An In(Sn) center in Pd9 Sn2 V1 (P4/mmm) (1-in-4 replacement) was studied in LDA (remark: doubtful), where its M_tot per cell equals 1.406 μB.
Within r²SCAN+rVV10, Ti2CoIrAs2 (P-4m2) (remark: doubtful: it includes the strain energy of another functional's geometry) is found to have an enthalpy of mixing ΔH_mix from the F-43m end members TiIrAs and TiCoAs of 25.81 meV per atom.
Hf1 Mo3 Si8 Ti4 (Pmm2) was studied in r²SCAN, where its N(E) within ~0.4 eV of EF equals 0.515 states/eV per atom.
A Te(S) center (site 4 of 4) in Hg2 S2 Se1 Zn1 (Cm) (1-in-12 replacement) was studied in MS1 (remark: doubtful: it includes the strain energy of another functional's geometry), where its substitutional energy equals 0.35 eV.